formula  symmetry  system  method  result  experimental value
Sr7Ba2  P-3m1  neutral vacant barium site, 36-atom host supercell  DFT (LDA)  mean density of states in a window of roughly ±0.4 eV centred on E_F 1.132 states/eV per atom  -
ZrSn4S10  -  P substituting for S (site 2 of 5) in a sheet, 1 in 20  DFT (r2SCAN)  total magnetization of the cell 1 Bohr magnetons; largest on-site spin moment 0.492 Bohr magnetons  -
W2Nb3Ta3C4  P3m1  neutral vacant carbon site (next to 6 Ta), 48-atom host supercell  DFT (r2SCAN)  mean density of states in a window of roughly ±0.4 eV centred on E_F 0.395 states/eV per atom  -
stannite SnCdCu2S4  I-42m  substitutional strontium on the cadmium site, 1 out of 4  DFT (r2SCAN)  theoretical largest energy gap near the Fermi level 0.432 eV; theoretical electronic gap between occupied and empty levels 0.334 eV  undoped SnCdCu2S4 (I-42m): band gap 1.37 eV